DFT results

Pt5SbSc (space group P4/mmm, No. 123) by r²SCAN => elastic constant C11 270 GPa, elastic constant C12 148 GPa, elastic constant C13 159 GPa, elastic constant C33 265 GPa, elastic constant C44 85.3 GPa, elastic constant C66 99.4 GPa